First-principles data

crystal & space group & case & lab value & functional & remark & theoretical energy gap [eV] \\
\hline
UIr3 & Pm-3m & (111) surface, 11.6 Å film & bulk UIr3 (AuCu3 type, Pm-3m): band gap = 0 eV (a metal, no gap) & HSE06 & - & 0.00 \\
SrMn$_{2}$F$_{6}$ & C2/m & (010) surface, 6.1 Å thick layer & - & HSE06 & not the ground state & 4.41 \\
TiIrCoAl & P4mm & (110) surface, 4.3 Å film & - & HSE06 & - & 0.00 \\
MnFeB$_{2}$ & Amm2 & (010) surface, 8.7 Å thick layer & - & LDA & - & 0.00 \\